Relaxed structures from a DFT study of the aqueous cleavage of the Si-O bond of SiH2(SiH3)-OH (a cluster model of silicon) by water; 3 further explicit waters

They can include metastable forms and fragments. Learned potentials proposed many of the starting structures.

The products' complex (14 H, 5 O and 2 Si atoms, singlet), relaxed in B3LYP-D4 in a continuum of water:
21
pbc="F F F"
Si 1.745 -1.393 -0.824
Si -0.489 -2.128 -0.912
O 0.846 1.283 2.134
O -1.551 -0.953 -0.401
O 0.81 2.471 -0.326
O -1.313 1.383 -1.611
O -1.432 -0.232 2.249
H 1.944 -0.197 -1.685
H 2.65 -2.472 -1.306
H 2.135 -1.038 0.567
H -0.692 -3.283 -0.002
H -0.817 -2.561 -2.299
H 0.024 0.734 2.203
H -1.506 -0.063 -0.863
H 1.573 0.641 2.161
H 0.857 2.033 0.563
H 1.614 2.187 -0.788
H -0.55 1.824 -1.151
H -2.068 1.978 -1.489
H -1.559 -0.5 1.307
H -2.22 0.286 2.474

An intermediate (14 H, 5 O and 2 Si atoms, singlet), relaxed in B3LYP-D4 in a continuum of water:
21
pbc="F F F"
Si 1.589 -1.222 0.5
Si 0.939 1.045 0.759
O 1.607 1.469 -0.919
O -2.132 -0.549 1.259
O -0.042 0.636 2.279
O -0.201 0.435 -2.495
O -2.021 -0.73 -1.232
H 0.571 -2.008 -0.259
H 1.768 -1.94 1.798
H 2.869 -1.384 -0.256
H 1.916 1.907 1.487
H -0.327 1.652 0.264
H 2.519 1.189 -1.089
H -2.028 -0.617 -0.174
H -2.92 -0.043 1.512
H 0.431 0.131 2.958
H -1.348 -0.096 1.72
H 0.538 0.858 -1.939
H -0.58 1.153 -3.026
H -1.233 -0.211 -1.72
H -1.915 -1.677 -1.428
